Computed values

Compound	Space group	Case	Method	Remark	Substitutional energy [eV]
TiZr3N4	P4/mmm, No. 123	Cl substituting for N (next to 1 Ti and 5 Zr), 1-in-16 replacement	PET-OMAD-S (machine-learned potential)	-	4.01
GeSiS4	I-4, No. 82	Ga substituting for Ge, 1-in-5 replacement	RPBE	doubtful: it includes the strain energy of another functional's geometry	0.47
VNbIr2O8	Pmmm, No. 47	N substituting for O (next to 1 Ir and 2 Nb), 1-in-16 replacement	DFT (r2SCAN)	doubtful: it includes the strain energy of another functional's geometry	2.97
Al2YGe2	P-3m1, No. 164	Si substituting for Ge, 1-in-12 replacement	PET-OMAD-S (machine-learned potential)	-	0.12
InAlN2	I-42d	Zr substituting for In, 1 in 8	r²SCAN+rVV10	doubtful: it includes the strain energy of another functional's geometry	-1.91
wurtzite GaP	P63mc	Cd substituting for Ga, under -0.75% of biaxial strain in the (0001) plane, 1 in 18	DFT-LDA	doubtful: it includes the strain energy of another functional's geometry	1.62
ZrHf2S2Se4	Cm, No. 8	As substituting for S, 1-in-6 replacement	rVV10	-	2.47
WMoTe4	P-6m2	As substituting for Te (next to 3 W), 1 in 16	DFT-LDA	doubtful: it includes the strain energy of another functional's geometry	0.60